- copper scandium aluminum telluride (CuSc4AlTe8) in P-42m: DFT (PBEsol) direction-averaged hole mass mh (harmonic mean) 0.860 m_e
- S2Sc2Se3Zn2 in P-3m1: rev-vdW-DF2 direction-averaged hole mass mh (harmonic mean) 0.634 m_e
- sodium bismuth titanate in C2/c: AM05 direction-averaged hole mass mh (harmonic mean) 3.528 m_e
- C6H5BrN2 in P-1: r2SCAN+D4 (remark: doubtful) direction-averaged hole mass mh (harmonic mean) 4.114 m_e
- scandium indium oxide (ScInO3) in P63/mmc: DFT (PBEsol) (remark: doubtful) direction-averaged hole mass mh (harmonic mean) 0.671 m_e
- magnesium cadmium tin oxide (MgCdSn2O4) in Pmm2: rev-vdW-DF2 (remark: doubtful) direction-averaged hole mass mh (harmonic mean) 0.855 m_e
- C8H5ClAs4 in P-1: DFT-LDA (remark: doubtful) direction-averaged hole mass mh (harmonic mean) 1.947 m_e
- HP1-silicon disulfide, under uniaxial strain of -2.4% in the [001] direction: GLLB-SC direction-averaged hole mass mh (harmonic mean) 1.580 m_e